DFT results

SCAN+rVV10 gives Ti2TaVN2 (P4mm) (remark: doubtful: it includes the strain energy of another functional's geometry) an energy of mixing ΔE_mix (reference states: TiVN and TiTaN, both in space group P4/nmm) of 27.89 meV per atom.